First-principles data

monoclinic HfO2 in P21/c, F on O's site next to Lu on Hf's site, in its lowest form at each charge by HSEsol (remark: the supercell may bias an open shell's anisotropy; not checked against measurements) => ∂E^f/∂ε_biax, (001) plane, tensile ε > 0, q = +1, EF = VBM -75 meV/%, formation energy change per unit tensile strain under [100] uniaxial stress, q = +1, EF at the valence band maximum -13 meV/%
AlF3 adsorbed on Rh(100) by rev-vdW-DF2 (remark: this method missed its lab check on binding energies) => ΔG of adsorption at 200 °C and a pressure of 10 Pa, harmonic adsorbate model -0.16 eV, ΔG of adsorption at 300 °C and a pressure of 10 Pa, harmonic adsorbate model 0.07 eV, ΔG of adsorption at 400 °C and a pressure of 10 Pa, harmonic adsorbate model 0.30 eV
N adsorbed on clean Ag(111), coverage 3.5 nm⁻², surface unit cell of 0.86 nm² by r²SCAN+rVV10 (remark: a rebuilt layer, which a real surface needn't reach; from a provisional projection) => initial-state average ICOHP of the back bonds to Ag left unbroken, for surface Ag that gains 1 added N neighbors -0.61 eV, ⟨ICOHP⟩ of intact Ag–Ag backbonds, after modification, surface Ag with 1 added N -0.59 eV
SiHCl3 on clean β-Si3N4(0001), not dissociated, surface concentration 0.67E14 cm-2 by HSE06-D3//r²SCAN+rVV10 (remark: not checked against measurements; the surface is metastable, as it has a lower form; at best metastable, as a reacted form is lower in r2SCAN+rVV10) => ΔE_ads (negative means binding) -3.58 eV
AlN(10-10) slab with a single H adsorbed on every top-layer N and a single OH on every top-layer Al, band of the Al-O stretch of OH bonded to Al (mixed with the bend of OH bonded to Al; 3 modes per cell) at the reacting site before the step O-H* + SiMe3(NMe2) → O-SiMe3* + HNMe2, 0.9 nm² supercell by r²SCAN+rVV10 (remark: not checked against measurements) => IR intensity per cell with the field normal to the surface 200 km/mol
Ge dangling bond (backed by three Ge) with added F near the nitrided GeO2/Ge(001) interface, distance from interface 2 into the Ge: 0.9 Å by HISS (remark: one site in one model; shallow levels aren't counted; a lower structure may be missing) => q for all EF within the Ge band gap 0.00 e
Ni(dmap) adsorbed on Ni/Si-terminated NiSi(111) precovered with 13.0 Si per nm², 1.54 nm² cell, dmap: 1-dimethylamino-2-propoxide by r²SCAN+rVV10//rev-vdW-DF2 (remark: the same calculation in rev-vdW-DF2 missed its lab check on clean surfaces; the surface itself rearranges; the search may have missed a lower arrangement of the layer; the clean surface's cell may differ in width) => shift in adsorption energy vs. the clean surface (positive if weaker) 0.19 eV
reaction Ru(chd)(CO)3* → Ru(CO)3* + chd* on Ru(10-15) precovered with 5.9 NH per nm², 1.69 nm² cell, chd: 1,3-cyclohexadiene by harmonic transition-state theory on optB88-vdW//rev-vdW-DF2 (remark: the same calculation in rev-vdW-DF2 missed its lab check on clean surfaces' barriers; the layer rearranges into a higher form than its reference, and a lower one may exist; the search may have missed a lower arrangement of the layer; DFT didn't follow the whole path; may be too fast, as any rise to the separated fragments isn't counted) => log10 of the reactive sticking coefficient at 300 °C, neglecting site blocking by the layer 0.0
pristine Cu(111), surface Cu atom (bonded to 9 Cu, and to O of the adsorbate; 0.1 Å above the adsorbate-free surface's top heavy atom; one of 2 alike) beside intact adsorbed Ti(OMe)4, surface concentration Γ = 1.14 nm⁻² by r²SCAN+rVV10 => shortest Cu–Cu bond length 2.52 Å, max. Cu-Cu bond distance 2.59 Å, Cu–O bond length to the adsorbate 2.11 Å
the reaction CH3* → CH2* + H* on Al/Sc-terminated Al3Sc(111) precovered with 8.6 CH3 per nm², 1.16 nm² cell by r²SCAN+rVV10//rev-vdW-DF2 (remark: not checked against measurements) => ΔE_rxn (species adsorbed separately) 0.02 eV
formation of Si(OCH3)(OSiH3)2(OP(O)(OH)2) and SiH3(OH) from Si(OCH3)(OSiH3)3 and H3PO4 in water, solutes in molecular (undissociated) form, 1 M in pure water, implicit solvation only by DLPNO-CCSD(T)/CBS//B3LYP-D4 plus ωB97M-V/SMD solvation (remark: checked against only a few measurements) => free-energy change ΔG from reactants to products at 25 °C 8.8 kJ mol⁻¹
amorphous SiO2 with 4.1 OH per nm², reaction O-H* + O-SiMe(OMe)2* → (O)2SiMe(OMe)* + MeOH (later ligand exchange; following O-H* + SiMe(OMe)3 → O-SiMe(OMe)2* + MeOH; the grafted Si is bonded to one O of the surface), 1.45 nm² cell by HSE06-D3(BJ)//r²SCAN+rVV10 (remark: r2SCAN+rVV10 missed its lab check on barriers; one patch of a glass that a learned potential made) => activation energy 1.33 eV, transition-state energy relative to the adsorbed products 0.98 eV
Hf0.5Zr0.5O2:Zn (Pca2₁, 3.12% cation-site substitution, 1.56% of O sites vacant for charge balance), +2% biaxially strained (001) film, disorder represented by a single Zr16Hf15ZnO63 SQS, concerted polarization flip via Pbcm as the oxygens pass between cations from one side of their plane to the other by LDA (remark: the same calculation in r2SCAN+rVV10 missed its lab check; real films switch at far lower fields) => Ec (intrinsic, max. path slope, forward) 14.7 MV/cm, intrinsic Ec from the steepest slope of the path (backward) 14.7 MV/cm
amorphous Ga-Zn-O with Ga:Zn = 1:2, Zn atom (bonded to 4 O at 1.95 to 2.02 Å), quenched sample no. 6, free of defects by r²SCAN with semicore states (remark: such values missed their lab check; a learned potential made the glass) => C_Q (e²qQ/h) of ⁶⁷Zn 22.6 MHz
Co(iPr-amd)2 adsorbed on Co/Si-terminated CoSi(100) precovered with 14.1 Si per nm², 1.56 nm² cell, iPr-amd: N,N'-diisopropylacetamidinate by rev-vdW-DF2 => shortest Co-Si distance (adsorbate Co, surface Si) 2.22 Å, maximum C-C bond length within the adsorbate 1.54 Å, maximum Co-N bond length within the adsorbate 1.98 Å, maximum C-N bond length within the adsorbate 1.46 Å
zinc-blende GaP in F-43m, Cd_Ga by r²SCAN with HSE06 band edges (remark: this method missed its lab check) => highest thermodynamically stable charge state 0.00 e, minimum stable charge state -1 e